DFT results

- ordered InAs0.25Sb0.75 [Amm2, no. 38]: GGA-PBEsol (remark: metallic, and in good metals electrons carry most of the heat; the lattice part leaves out scattering by electrons, so may be too high) minimum optical phonon frequency ω_min at the Γ point (imaginary modes negative) 28.90 cm^-1, directionally averaged lattice thermal conductivity κL at 300 K 8.968 W m-1 K-1, orientation-averaged phonon thermal conductivity at 300 K for isotopically pure material 8.996 W m-1 K-1
- Li3Tl2Br5 [C2/m], +1% biaxial strain in the (001) plane: GGA-PBEsol cell volume per atom 27 Å3/atom
- AlB3N4 [P-43m]: CAM-B3LYP calculated minimum direct band gap 8.366 eV
- Ag2 Cd1 Ge1 Se1 Te3 [Cm, no. 8], +2% strain along the [100] axis, no transverse cell relaxation: vdW-DF-C09 elastic strain energy 2.155 meV atom⁻¹, uniaxial stress (tension positive) 1.038 GPa
- ordered K0.75Rb0.25F2 [Immm, no. 71]: GGA-PBEsol (remark: doubtful: the average over energy may be far from the value at the Fermi level itself, and can even change the other way) D(E) averaged from about 0.4 eV below to about 0.4 eV above EF 0.892 states/eV per atom
- Cr1 Fe1 V4 [P4/mmm, no. 123]: GGA-PBEsol D(E) averaged from about 0.2 eV below to about 0.2 eV above EF 0.672 states/eV per atom, G_VRH 75.92 GPa, Young's modulus E in the Hill approximation 205.5 GPa, C11 388.2 GPa, C12 172.7 GPa, C13 148.4 GPa
- MoVS3Te [P3m1]: rVV10 E_form -0.8 eV per atom
- In2 Na2 Se3 Te1 [C2, no. 5]: r²SCAN+D3(BJ)-ATM cell volume per atom 31 Å3/atom
- La2 Rh1 [R-3m, no. 166], -0.8% (0001) biaxial strain: optB88-vdW cell volume per atom 32 Å3/atom
- H1 Li1 Te1 [Ama2, no. 40]: PBE0 cell volume per atom 23 Å3/atom
- N1 Ta1 Zr1 [P4/nmm, no. 129]: LDA cell volume per atom 14 Å3/atom
- 2H-NbS2 [P63/mmc], +6.75% shear strain between [1-100] and [0001]: HSE06+D3(BJ) minimum optical phonon frequency ω_min at the Γ point (imaginary modes negative) 30.03 cm^-1